dried amorphous SiO2 surface with strained, exposed Si and a free OH density of 1.4 nm⁻², P atom (in C4H10O3P; bonded to 3 O and C) of reacted BuPO3H2 (split into C4H10O3P (on Si) and H (on O)), adsorption density 0.69 nm⁻²
functional: PBEsol ΔSCF on r2SCAN+rVV10 geometries
remark: its lab check passed, but had no case like this; one small patch, and a learned potential made the glass; the surface is metastable, as it has a lower form; other products may be lower
phosphorus 2p3/2 ionisation energy referred to the adsorbate-free surface's vacuum level after calibration against a single measured line: 139.38 eV

bare Ir(111), P atom (in ClP; bonded to Cl, and to 3 Ir of the surface) of reacted PCl3 (split into ClP (on Ir) and 2 × Cl (on Ir)), coverage 0.98 per nm²
functional: PBEsol ΔSCF on r2SCAN+rVV10 geometries
remark: its lab check passed, but had no case like this; other products may be lower
P 2p3/2 binding energy (referenced to the Fermi level, calibrated to one measured line): 130.17 eV

bare, unpassivated (110) InP, surface P atom (bonded to 3 In; level with the surface's top heavy atom; one of 6 alike)
functional: r2SCAN ΔSCF on r2SCAN+rVV10 geometries
P 2p3/2 CEBE (vs. vacuum, calibrated to one measured line): 133.15 eV
P 2p3/2 relative binding energy (substrate line set to zero): -0.17 eV
P 2p3/2 initial-state shift vs. the substrate line: -0.26 eV
ΔBE_final(P 2p3/2) vs. substrate peak: 0.09 eV